bare Cu(111) versus amorphous HfO2 with 6.7 OH per nm², initial uptake of tetrakis(tert-butoxo)hafnium after the inhibitor trimethoxy(propyl)silane (100 Pa; a full layer wherever it stays), precursor at 10 Pa | transition-state theory on r2SCAN+rVV10 (no better than guessing on published processes) (remark: this method missed its lab check on sticking probabilities; first steps on ideal surfaces, not a film's selectivity; one patch of a glass that a learned potential made; this approach missed its lab check on selectivity) | log10[uptake rate on Cu(111) / uptake rate on HfO2] at 150 °C: 38.3